First-principles data

When the (210) surface of Hf₂TiSi₂ [P4/mbm] is calculated with r²SCAN, the surface energy is 2.4 J/m². When the (103) surface of YMn₂Si₂ [I4/mmm] is calculated with r²SCAN (remark: on (103), N next to Mn and Y, H to Mn), the energy of NH3's fragments side by side in r2SCAN is -1.01 eV. When the (001) surface of ScAsTe [P4/nmm] is calculated with r²SCAN, the work function is 5.8 eV. We ran DD-r2SCANH with spin-orbit coupling on Nb₅V₇O₃₀ [P2] and found that its calculated band gap is 3.6 eV. We ran r²SCAN on CdScO2 [R-3m] and found that its shear modulus is 42 GPa and its Young's modulus is 112 GPa. We ran r2SCAN+rVV10 on Na₅Al₃₂Ge₄ [P4̄m2] and found that its volume is 18 Å³ per atom. We ran r²SCAN on Li₃Ga₃As₄O₁₂ [P2₁2₁2] and found that its bulk modulus is 45 GPa. When Hᵢ in Be₂SiC₂ [P4̄m2] is calculated with a hydrogen-like model (on r2SCAN's band mass) (remark: a hydrogen-like estimate), the defect's donor level, below the conduction-band bottom is 0.02 eV and the defect's deepest level, from the nearer band edge is 0.02 eV.